Simulation summary

Phosphorus substituting for selenium in antimonselite (antimony selenide) (4c site, 3-fold coordinated by antimony, average site–Sb distance 2.87 Å) was studied in DD-RSH-CAM (remark: this method missed its lab check), where its highest stable charge equals 1 e and its lowest stable charge equals -1 e. Within r²SCAN+rVV10 with HSE06 band edges, Ca on Bi's site in BiSbTe3 [P2/m] (an ordered alloy) (remark: this method missed its lab check) is found to have a highest stable charge of 0.00 e and a lowest stable charge of -1 e. Carbon substituting for tantalum in orthorhombic strontium bismuth tantalate [Cmc2₁] was studied in DD-RSH-CAM (remark: this method missed its lab check), where its highest stable charge equals 3 e and its lowest stable charge equals -1 e. Within r²SCAN+rVV10 with HSE06 band edges, beryllium substituting for gallium in GaSb (gallium antimonide) (remark: this method missed its lab check) is found to have a highest stable charge of 0.00 e and a lowest stable charge of -1 e. Within DFT-HSE06, platinum substituting for zirconium in HfZrO₄ (HZO) [P1̄] (ordered alloy) (remark: the carriers may be the host's own; a charge may not be stable) is found to have a highest stable charge of 2 e. Ba on Al's site in Al2SbAs [P-4m2] (an ordered alloy) was studied in DD-RSH-CAM (remark: this method missed its lab check), where its highest stable charge equals 1 e and its lowest stable charge equals -1 e. Within r²SCAN with HSE06 band edges, Ru on Dy's site in Dy2O3 [Ia-3] (on the 8a site with 6 O neighbours at a mean 2.28 Å) (remark: a charge may not be stable; the carriers may be the host's own; a further charge may be stable) is found to have a highest stable charge of 4 e. Bismuth substituting for tungsten in monoclinic WO₃ (tungsten trioxide) [P2₁/c] was studied in DD-RSH-CAM (remark: a further charge may be stable; this method missed its lab check), where its highest stable charge equals 3 e and its lowest stable charge equals -3 e.